a single Cu adatom on Fe(100) by r2SCAN+rVV10 (remark: this method missed its lab check on metal adatoms) -> E$_{ad}$, free-atom reference (negative for exothermic adsorption) -3.480 eV
shorted metal/Al$_{0.67}$Sc$_{0.33}$N/metal structure ((0001)-oriented wurtzite film, Ru(0001) electrodes), 8 cation planes thick, ordered alloy with zigzag chains of the rarer cation, hcp Ru strained to fit the film, abrupt single-domain model, polarized from bottom to top, with one N moved from the film's outermost layer into the electrode at the top interface, one per 83 Å², neutral cell, planes counted from the interface that the polarization points away from by r2SCAN+rVV10 (remark: not checked against measurements) -> polar cation–anion offset (out of plane, cation plane no. 7) 0.49 angstrom, polar cation–anion offset (out of plane, cation plane no. 8) 0.67 angstrom
monoclinic ZrO2 [P21/c], Sr on Zr's site next to Ta on Zr's site, charge 0, spin 1/2, about C1 symmetry, nucleus: Zr with 7 O at 2.04 to 2.31 Å, 3.91 Å from the atom with the most spin by DD-PBE0 on HSE06 geometries (remark: this charge is never the stable one; the isotropic part is numerically unsure by about 3 MHz; the isotropic part lacks core polarization) -> a$_{iso}$(⁹¹Zr) -7.40 MHz
SiHMe3 adsorbed on bare monoclinic HfO2(001), coverage 0.95 per nm², intact by r2SCAN+rVV10 (remark: the surface is metastable, as it has a lower form; at best metastable, as a reacted form is lower in r2SCAN+rVV10) -> deformation energy of the surface 0.10 eV, adsorbate deformation energy 0.08 eV, ΔE$_{int}$ of the deformed adsorbate and slab -1.21 eV, change in nonlocal dispersion energy on adsorption -0.37 eV